wurtzite gallium mononitride (P6₃mc), Fe–vacancy defect pair (Fe_Ga–V_Ga)
functional: hybrid DFT (HSE06)
remark: shallow levels aren't counted
highest stable charge state: 1 e
minimum stable defect charge q: -3 e

SrBe₃O₄ (P-62c), Al dopant on a Be site (Al_Be), Wyckoff 4f, x = 1/3, y = 2/3, z = 0.57, chemical potentials most favourable to this defect
functional: r2SCAN with HSE06 band edges
charge-state +1 formation energy (E_F at the VB maximum): -3.35 eV